Calculated properties

According to GGA-PBE, C<sub>N</sub> (next to 2 Hf and 4 Ti) in TiHfN<sub>2</sub> [No. 123] (1-in-16 replacement) has a near-Fermi-level density of states (DOS, window half-width ≈ 0.4 eV) of 0.394 states/eV per atom.

At the r²SCAN+rVV10 level, MoTaO<sub>4</sub> [No. 187] (remark: doubtful) shows a near-Fermi-level density of states (DOS, window half-width ≈ 0.4 eV) of 0.339 states/eV per atom.

According to GGA-PBEsol, Al substituting for Co (next to 3 Co, 4 Ge, 3 Ru and 1 Si) in Ru2Co5Ge2Si2 [P3m1] (20% Al) has a near-Fermi-level density of states (DOS, window half-width ≈ 0.4 eV) of 0.849 states/eV per atom, a spin polarization near E<sub>F</sub> of -25.74 %, a net spin magnetic moment per cell of 2.395 μB and a maximum spin magnetic moment on a single atom of 1.130 μB.

At the AM05 level, BiIn<sub>2</sub>P [No. 99] shows a near-Fermi-level density of states (DOS, window half-width ≈ 0.4 eV) of 0.299 states/eV per atom.